{"compound": "FrFeMo2O8", "space_group": "Pnma", "method": "r2SCAN+U", "formation energy [eV per atom]": -2.0}
{"compound": "triclinic TlBi2Cl7 (thallium bismuth chloride)", "space_group": "P-1", "method": "HSEsol", "formation energy [eV per atom]": -1.1}
{"compound": "monoclinic Ag4Sn3Se5 (silver tin selenide)", "space_group": "C2", "method": "DFT (PBE)", "formation energy [eV per atom]": -0.2}
{"compound": "monoclinic YAsOSe2", "space_group": "C2/c", "method": "r2SCAN meta-GGA", "formation energy [eV per atom]": -1.8}